Simulation summary

crystal, space group, case, theory, computed band gap E_g [eV]
Sr3Ga3Ge2SbO14, P321, under biaxial strain of +3% in the (0001) plane, DD-RSH-CAM, 6.91
Cd2HgCu2S5, R3m, -, GAM, 0.00